When the addition channel of the gas-phase MoO2Cl2 + N2H4 reaction leading to MoO(NH2NH)(OH)Cl2 is calculated with PBE0-D3(BJ)//ωB97X-D3(BJ) (remark: not checked against measurements), the ΔH_r(T = 298 K) is -37.4 kJ/mol.
When the gas-phase dissociative electron attachment e⁻ + SiH2(iBu) → SiH(iBu) + H⁻ is calculated with B2GP-PLYP-D3(BJ)//ωB97X-D3(BJ) (remark: not checked against measurements), the thermochemical threshold at 0 K is 2.37 eV.
We ran r²SCAN ΔSCF on r²SCAN+rVV10 geometries on a C atom (in C8H8O2Ru; bonded to O and Ru; one of 2 alike) of the adsorbed product of the step Ru(chd)(CO)3 → Ru(chd)(CO)2* + CO (chd = 1,3-cyclohexadiene) on hydroxylated α-Al2O3(0001) termination with 15.3 μ-OH/nm² (adsorption density 0.73 nm⁻²) (remark: not checked against measurements; the product may have lower forms) and found that its core-level C 1s binding-energy shift (relative to C bonded to O and Ru in gaseous Ru(chd)(CO)3) is -1.95 eV, its initial-state part of the C 1s shift (relative to C bonded to O and Ru in gaseous Ru(chd)(CO)3) is -1.09 eV and its final-state (screening) part of the C 1s shift (relative to C bonded to O and Ru in gaseous Ru(chd)(CO)3) is -0.86 eV.
When antimony substituting for gallium (Sb_Ga) in wurtzite GaN (defects of charge +2, no scattering by free electrons or holes, mean over crystal directions) is calculated with PBEsol (partly with r²SCAN force constants) + T-matrix and Boltzmann transport (remark: the same calculation in r2SCAN missed its lab check on dopants that give free carriers; the defect's scattering is probably a little low), the concentration of defects at which the phonon thermal conductivity at room temperature falls by 10% is 1.5e+19 per cm³ and the concentration of defects at which the phonon thermal conductivity at room temperature falls by 50% is 2.1e+20 per cm³.
We ran DFT (r2SCAN) on an O vacancy (charge +1; the missing O was bonded to 4 In; nearest metals In at 1.7 Å, In at 2.2 Å, In at 2.3 Å, In at 2.4 Å and Zn at 3.7 Å) in amorphous In-Ga-Zn-O (In:Ga:Zn = 5:1:6) (remark: not checked against measurements; a learned potential made the glass; it may ionize in a larger cell; this form is never the stable one in HSE06) and found that its standard deviation of the complete electron paramagnetic resonance line shape from hyperfine coupling to indium, gallium and hydrogen nuclei is 236.5 mT, its standard deviation of the complete electron paramagnetic resonance line shape from hyperfine coupling to all indium, gallium and hydrogen nuclei but the single largest contributor is 81.0 mT and its spin delocalization (participation ratio, fraction of the ~160-atom cell) is 0.127.
When an O atom (bonded to 1 In and 2 Ga; 2.80 Å from the defect) at interstitial H (charge -1; as H on metal; nearest metals Zn at 1.8 Å, In at 1.8 Å, Ga at 2.5 Å, Ga at 3.1 Å and In at 3.2 Å) in amorphous In-Ga-Zn-O (In:Ga:Zn = 2:2:1) is calculated with DFT (r2SCAN) (remark: such values missed their lab check; a learned potential made the glass; usually not the lowest form at this charge), the ¹⁷O C_Q is 5.68 MHz and the EFG tensor asymmetry is 0.07.
We ran ωB97M-V//ωB97X-D3(BJ) on the reactant complex of the gas-phase protolysis In(CH3)3 + N2H4 → In(NH2NH)(CH3)2 + CH4 (singlet) (remark: not checked against measurements) and found that its 298 K enthalpy referenced to the isolated reactants is -67.1 kJ/mol.
When an In atom (bonded to 5 O; 2.82 Å from the defect) at interstitial H (charge -1; as a hydroxyl; nearest metals Zn at 2.6 Å, In at 2.8 Å, In at 2.9 Å, In at 3.1 Å and In at 3.1 Å) in amorphous In-Ga-Zn-O (In:Ga:Zn = 5:1:3) is calculated with DFT (r2SCAN) (remark: not checked against measurements; a learned potential made the glass; metals trap two of the electrons, and in HSE06 such forms are almost never as stable as charge +1; includes a lasting rearrangement of the glass; without the cell's charged background, about 0.2 eV higher per unit of positive charge; with the core hole its sign may differ), the In 1s binding energy shift in the initial-state approximation, relative to the In mean in the pristine film is -0.01 eV and the In 1s BE shift (initial state only, same atom, defective minus pristine) is -0.22 eV.
When an O atom (bonded to 3 In; 3.02 Å from the defect) at interstitial H (charge +1; as a hydroxyl; nearest metals Zn at 2.5 Å, In at 2.6 Å, Ga at 2.6 Å, In at 2.7 Å and In at 3.0 Å) in amorphous In-Ga-Zn oxide (In:Ga:Zn = 4:1:1) is calculated with HSE06 on r²SCAN geometries (remark: such values missed their lab check; a learned potential made the glass), the ¹⁷O C_Q is 3.42 MHz.
We ran r²SCAN-D4//PBE0-D3(BJ) on the gas-phase reaction GaBr3 → GaBr2 + Br (remark: not checked against measurements) and found that its ΔH_diss(298 K) of the bond is 334.1 kJ/mol.
When the reaction O-H* + HfCp2Me2 → O-Hf(C5H5)2Me* + CH4 (HfCp2Me2 = bis(cyclopentadienyl)dimethylhafnium) on amorphous TiO2 with 4.1 OH per nm² (1.46 nm² cell) is calculated with HSE06-D3(BJ)//r²SCAN+rVV10 (remark: not checked against measurements; one patch of a glass that a learned potential made), the ΔE_rxn (separated reactants → adsorbed products) is -3.35 eV, the ΔE_r for non-interacting reactants going to non-interacting products is -3.04 eV and the product desorption energy is 0.31 eV.
When rock-salt ZrN (space group Fm-3m) (r2SCAN structure) is calculated with HSE06 + Boltzmann transport with a constant mean free path (remark: not checked against measurements), the orbital contribution to the transverse MR ratio (3-axis avg., B·λ = 100 T·nm) is 0.57 %, the orbital contribution to the transverse MR ratio (3-axis avg., B·λ = 1000 T·nm) is 8.8 %, the three-axis-averaged longitudinal orbital magnetoresistance at Bλ = 100 T·nm is 0.38 % and the three-axis-averaged longitudinal orbital magnetoresistance at Bλ = 1000 T·nm is 3.5 %.
When the gas-phase dissociative electron attachment e⁻ + AlH(NHMe) → Al(NHMe) + H⁻ is calculated with B2GP-PLYP-D3(BJ)//ωB97X-D3(BJ) (remark: not checked against measurements), the thermochemical threshold at 0 K is 1.26 eV.
We ran transition-state theory on rev-vdW-DF2//r²SCAN+rVV10 (no better than guessing on published processes) on the initial uptake of bis(ethylcyclopentadienyl)ruthenium after the inhibitor ethanol (100 Pa; a layer with a one-molecule gap in each cell wherever it stays) on bare Co(0001) versus methylated amorphous SiO2 (a model of SiOCH), with 2.8 Si-CH3 and 1.4 OH per nm² (precursor partial pressure 10 Pa) (remark: this method missed its lab check on sticking probabilities; first steps on ideal surfaces, not a film's selectivity; one patch of a glass that a learned potential made; the slab may have a lower form; this approach missed its lab check on selectivity; uptake on Co(0001) is rough; uptake on SiOCH is rough) and found that its log10 of the Co(0001)/SiOCH uptake rate ratio at 250 °C is 4.1 and its log10 of the Co(0001)/SiOCH uptake rate ratio at 350 °C is 2.8.
We ran PBE0-D3(BJ)//ωB97X-D3(BJ) on the gas-phase DEA reaction CrO2Cl(NH2) + e⁻ → CrO2(NH2) + Cl⁻ (remark: not checked against measurements; the double hybrid and the other functionals disagree) and found that its thermochemical threshold at 0 K is -0.50 eV.
We ran r²SCAN+rVV10 on a periodically repeated stack of (001)-oriented TiO2 and GeO2 layers on a common anatase lattice (sublayers of 1 and 1 cation planes, respectively, stress-free I-4m2 structure) (remark: not checked against measurements) and found that its proportion of the valence band edge derived from oxygen states is 0.93, its proportion of the valence band edge derived from titanium states is 0.05 and its CBM Ti fraction is 0.98.
We ran scalar-relativistic r²SCAN on an isolated neutral Cu–Sr atom pair (lowest state found, referenced to the free atoms) (remark: not checked against measurements) and found that its E_int at R = 2 Å is 0.323 eV, its E_int at R = 2.2 Å is -0.850 eV and its E_int at R = 2.4 Å is -1.442 eV.
When the removal of one surface atom as Cu(g) on initially bare Cu(111), after adsorbing 9.1 Cl per nm² (0.66 nm² cell) is calculated with rev-vdW-DF2//r²SCAN+rVV10 (remark: not checked against measurements; an upper bound), the energy cost of removal at the easiest site found, with any ligands abstracted from the surface is 3.75 eV.
When the reaction [C4H7O]* + Ru(tmm)(CO)3 → [C4H7O]Ru(tmm)(CO)2* + CO (Ru(tmm)(CO)3 = tricarbonyl(trimethylenemethane)ruthenium) at a full inhibitor layer of butanal (bound by butanal → C4H7O* + ½ H2; 4.0 per nm²), less one molecule per cell, on bare W(110) (1.48 nm² cell) is calculated with r²SCAN+rVV10 (remark: not checked against measurements; from a constrained structure, not a true saddle), the E_TS relative to the separated reactants is -0.21 eV and the activation barrier relative to the adsorbed state is 0.71 eV.
We ran transition-state theory on HSE06-D3(BJ)//r²SCAN+rVV10 on Si(NCO)4 adsorbed on amorphous SiO2 surface bearing 4.1 OH groups per nm² (lateral cell area: 1.45 nm²) (remark: not checked against measurements; one patch of a glass that a learned potential made; the reference surface relaxed to a lower form; the slab has a lower form) and found that its Arrhenius activation energy of molecular desorption at 250 °C is 1.09 eV, its log10 k_des (k_des in s⁻¹) for desorption of the intact molecule at 150 °C is 6.9, its log10 k_des (k_des in s⁻¹) for desorption of the intact molecule at 250 °C is 9.4, its log10 k_des (k_des in s⁻¹) for desorption of the intact molecule at 350 °C is 11.0 and its log10 k_des (k_des in s⁻¹) for desorption of the intact molecule at 450 °C is 12.2.
We ran one-shot HSE06 on r²SCAN+rVV10 orbitals and geometries on a polar o-phase (Pca21) ZrO2 (010) film with 6 layers of metal ions and vacuum on both sides (polar axis [001], H2O-covered surfaces (4 H2O/27 Å² each)) (remark: this method missed its lab check; some molecules are loosely bound and turn easily; sensitive to the arrangement of H; the k-mesh can miss a band edge) and found that its ionization energy from the bulk VBM at the surface with the higher vacuum level is 8.49 eV and its ionisation energy I from bulk E_v at the face with lower E_vac is 7.03 eV.
When the appearance of F⁺ from gaseous ReF6 under electron impact (co-products: ReF5 + 2 e⁻) is calculated with PBE0-D3(BJ)//ωB97X-D3(BJ) (remark: not checked against measurements), the thermochemical threshold at 0 K is 21.34 eV.
We ran ωB97X-D3(BJ) on gaseous GaMe2(NSi2H6) (name: (disilylamido)dimethylgallium) and found that its energy of zero-point vibrations is 3.531 eV.
When the gas-phase dissociation Te(SiH3)Cl → Te(SiH3) + Cl is calculated with ωB97M-V//ωB97X-D3(BJ) (remark: not checked against measurements), the 0 K bond dissociation energy is 2.49 eV.
When the gas-phase dissociative electron attachment e⁻ + BH2(vinyl) → BH(vinyl) + H⁻ is calculated with PBE0-D3(BJ)//ωB97X-D3(BJ) (remark: not checked against measurements), the thermochemical threshold at 0 K is 3.57 eV.
We ran rev-vdW-DF2//r²SCAN+rVV10 on the reaction 1/2 H2(g) → H(surface) on H-adsorbed Ge(100) (θ = 7.8 H/nm², clean starting surface: p(2×2), buckled dimers) (lateral cell area of 1.28 nm²) (remark: r2SCAN+rVV10 missed its lab check on metals; a rebuilt layer, which a real surface needn't reach) and found that its mean reaction energy between zero coverage and this coverage is -0.35 eV and its interval-averaged reaction energy (coverage from 6.2/nm² to the current coverage) is 0.03 eV.
When substitutional N at the O site in amorphous InGaZnO4 quenched at 270 K/ps (where the host O atom was bonded to Zn at 2.00 and 2.00 Å, to In at 2.09 Å and to Ga at 2.26 Å) is calculated with HSE06 (relaxed in HSE06) (remark: a learned potential made the glass; not checked against measurements, and a related check on crystals missed; the RPA puts such levels lower in energy; one site in one model; includes a lasting rearrangement of the glass), the (+/-) level's depth below the conduction band minimum is 0.45 eV.
We ran r²SCAN+rVV10 on an isolated Mo adatom on two pseudomorphic Ag layers grown on Mo(110) (remark: the added element's arrangement is assumed) and found that its distance to the closest Ag atom at the energetically most favorable site is 2.85 Å, its adsorption height at the most stable site, measured from the clean surface's topmost atom is 2.12 Å, its Bader charge at the lowest-energy site is 0.39 e and its absolute value of the Hirshfeld-projected spin moment on the adatom, most stable site is 4.52 μ_B.
When a C atom (bonded to 2 H, C and In) of gaseous (3-dimethylaminopropyl)dimethylindium (InMe2(dmp)) (isolated, in vacuum) is calculated with r²SCAN+rVV10, the C-H bond distance is 1.09 Å, the C-C bond distance is 1.53 Å and the C-In bond distance is 2.20 Å.
We ran RPBE on atomic H adsorbed on Pt(111), with a quarter layer of O in fcc hollows (2×2) (coverage 0.94 per nm²) (remark: not checked against measurements) and found that its adsorption energy, defined as E(adsorbate/surface) − E(surface) − E(free adsorbate) is -2.51 eV and its adsorption energy relative to ½ H2 is -0.22 eV.
We ran DD-RSH-CAM on zirconium substituting for carbon (Zr_C) in 3C-SiC (remark: less sure for a partly filled d or f shell; a charge may not be stable) and found that its (4+/3+) level relative to the valence band maximum is 0.25 eV, its (4+/3+) level's depth below the conduction band minimum is 2.19 eV, its (2+/+) level relative to the valence band maximum is 1.55 eV, its (2+/+) level's depth below the conduction band minimum is 0.90 eV, its (+/0) level relative to the valence band maximum is 1.66 eV and its (+/0) level's depth below the conduction band minimum is 0.78 eV.
When palladium substituting for indium (Pd_In) in cubic InP (space group F-43m) is calculated with DD-RSH-CAM, the PL FWHM (300 K, electron capture, initial charge 0) is 0.22 eV.